{"compound": "Si5C4Ge", "space_group": "Cm", "method": "WC", "calculated band gap [eV]": 0.00}
{"compound": "half-Heusler NbIrGe", "space_group": "F-43m", "system": "-1.5% [111] uniaxial strain", "method": "PBEsol", "energy relative to the unstrained cell [meV/atom]": 3.327, "uniaxial stress, positive in tension [GPa]": -3.879}
{"compound": "alpha-calcium fluoride", "experimental value": "band gap 12.6 eV", "method": "PBEsol", "calculated band gap [eV]": 7.24}
{"compound": "Be2Cd3Se2Te3", "space_group": "Imm2", "system": "at 2 GPa", "method": "B3PW91", "calculated smallest direct gap [eV]": 2.149}